Task: estimate the RPBE result for the Re/Mo interface with (0001)_hcp ∥ (110)_bcc (listed from the bottom up, matched at 15:14 surface cells, strained by up to 0.7%, each crystal's close-packed rows turned from the last one's by 11°) (remark: the same calculation in r2SCAN missed its lab check; an idealized interface).
Answer: work of adhesion between bottom Re and top Mo 4.19 J/m²

Q: What does PBEsol on r²SCAN geometries give for Sb-for-Ta substitution in amorphous TaN (mean over sites) (remark: not checked against measurements; a learned potential made the glass; some hops don't start from their lowest state; only 2 sites gave a value; sites were chosen for an easy hop of the host's atom)?
A: The barrier to jump into a neighbouring Ta vacancy is 0.31 eV.

Q: What does rev-vdW-DF2 give for a single platinum solute atom on a substitutional site 4.0 Å below the (110) surface of rhodium (remark: this method missed its lab check on pure metals)?
A: The substitution energy of Pt for Rh relative to bulk Pt and bulk Rh is -0.03 eV and the energy of the impurity at this site relative to the same kind of site 5.2 Å deep (negative means more stable here) is 0.00 eV.

Q: What does ωB97M-V//ωB97X-D3(BJ) give for IrOF⁺ formation from gaseous IrO2F⁺ by neutral loss of O (remark: not checked against measurements; unsure, as CCSD(T) disagrees)?
A: The 0 K dissociation energy is 3.71 eV.